Computed values

[DFT-PBEsol] TiVGe (I4/mmm): ρ × λ (directional average) = 13.66 10⁻¹⁶ Ω m², basal-plane ρλ = 12.84 10⁻¹⁶ Ω m², ρλ along the c-axis = 15.67 10⁻¹⁶ Ω m², total energy with respect to the P4/nmm structure = 1.74 meV/atom, VRH Poisson's ratio = 0.325